[optB86b-vdW] HfNbSi2 [P4/mmm]: density of states within about 0.2 eV of the Fermi level = 0.629 states/eV per atom, mean Fermi velocity = 3.952 10⁵ m/s
[PBE] C15 ZrMo2 [Fd-3m]: density of states within about 0.2 eV of the Fermi level = 0.547 states/eV per atom